{"compound": "CoPt3Ni2Si6", "space_group": "P4mm, tetragonal", "system": "Fe_Ni center (site 1 of 2), 1 in 8", "method": "PET-OMat-S (machine-learned potential)", "substitution energy E_sub [eV]": 0.11}
{"compound": "CaNi3CuB", "space_group": "P6/mmm, hexagonal", "system": "Ag_Cu center, 1 in 6", "method": "DFT-r2SCAN", "substitution energy E_sub [eV]": 0.25}
{"compound": "ε-InSe", "space_group": "P-6m2, hexagonal", "system": "Cd_In center (site 2 of 2), 1 in 16", "method": "r²SCAN+D3(BJ)", "remark": "doubtful", "substitution energy E_sub [eV]": 0.85}
{"compound": "MnPt8", "space_group": "I4/mmm, tetragonal", "system": "Ni_Pt center (next to 1 Mn and 11 Pt), 1 in 24", "method": "r²SCAN+rVV10", "remark": "doubtful: it includes the strain energy of another functional's geometry", "substitution energy E_sub [eV]": 0.03}